DFT results

Calculations on In5N2P2As (R3m, #160) with PET-OMat-S (machine-learned potential) yield a modulus of rigidity (Hill average) of 29.63 GPa, an E_Hill of 77.61 GPa, an elastic stiffness c11 of 108.8 GPa, an elastic stiffness c12 of 45.19 GPa, an elastic stiffness c13 of 41.56 GPa and an elastic stiffness c33 of 140.1 GPa.